With r2SCAN+rVV10, we obtain for a Cl atom (bonded to 2 Al and Ni of the surface) of reacted SOCl2 (split into OS (on Al and Ni) and 2 × Cl (on Al and Ni)) on bare NiAl(110) (coverage 1.08 per nm²) (remark: other products may be lower) a shortest bond length Cl-Al (to the surface) of 2.35 Å, a longest bond length Cl-Al (to the surface) of 2.59 Å, a bond length Cl-Ni (to the surface) of 2.40 Å and a height above the adsorbate-free surface's top heavy atom of 1.8 Å.

Calculations on the gas-phase dissociation Hf(MeCp)(NMe2) → Hf(NMe2) + MeCp with B2GP-PLYP-D3(BJ)//ωB97X-D3(BJ) (remark: not checked against measurements; a ground state's spin is unsure) yield a bond dissociation energy at 0 K of 4.21 eV.